DFT results

CH2CHCH2 adsorbate on the Al/Ni-terminated NiAl(110) facet by optB88-vdW//rev-vdW-DF2 (remark: the same calculation in rev-vdW-DF2 missed its lab check) -> formation energy (reference species: CH4(g), H2(g)) 2.88 eV
NH2 adsorbate on the Al/Ir-terminated IrAl(110) facet by r2SCAN+rVV10//rev-vdW-DF2 (remark: the same calculation in rev-vdW-DF2 missed its lab check) -> formation energy (reference species: NH3(g), H2(g)) -0.60 eV